Formula; Space group; System; Theory; Result
Cd2Hg2ZnS5; R3m, no. 160; +1.5% biaxial strain in the (0001) plane; PET-OMAD-S (machine-learned potential); "E(ε) − E(0) 3.223 meV per atom; average of the two in-plane principal stresses (tension taken as positive) 1.410 GPa"
LuCuSi; P6_3mc, no. 186; +3% biaxial strain in the (0001) plane; PET-OMat-S (machine-learned potential); "E(ε) − E(0) 14.72 meV per atom; average of the two in-plane principal stresses (tension taken as positive) 5.018 GPa"
MgPb2SnS4; P2/m, no. 10; +2.4% uniaxial strain along [100]; LDA; "E(ε) − E(0) 2.433 meV per atom; uniaxial tensile stress (negative in compression) 1.449 GPa"
Sr2P2O7; C2/m; +3.38% shear strain between [001] and [010]; r2SCAN+D4; "E(ε) − E(0) 1.524 meV per atom; τ 0.996 GPa"